Calculated properties

Q: What does HLE16 give for Sc2TiSnO7 in Cm (remark: doubtful)?
A: The hole mass (harmonic mean over directions) is 2.678 m_e.

Q: What does MS2 give for PtBaH₄ in #71 (remark: doubtful)?
A: The hole mass (harmonic mean over directions) is 1.266 m_e.

Q: What does TASK give for Ta₂AlLuO₈ in #10?
A: The hole mass (harmonic mean over directions) is 2.912 m_e.

Task: estimate the r2SCAN result for ScFeB2O6 in R-3 (remark: not the ground state).
Answer: hole mass (harmonic mean over directions) 1.423 m_e and largest spin moment on one atom 4.136 μB